{"compound": "Bi2S3", "system": "sheet", "method": "HSEsol", "electron affinity χ [eV]": 5.35}
{"compound": "ScInSe3", "system": "free-standing 2D crystal", "method": "GGA-PBE", "remark": "doubtful", "electron affinity χ [eV]": 4.10}
{"compound": "ordered W0.5Mo0.5SSe", "system": "free-standing 2D crystal, +1.6% uniaxial strain along a shortest lattice vector", "method": "r2SCAN meta-GGA", "electron affinity χ [eV]": 4.20}
{"compound": "GaS", "system": "free-standing 2D crystal", "method": "r2SCAN meta-GGA", "electron affinity χ [eV]": 3.70}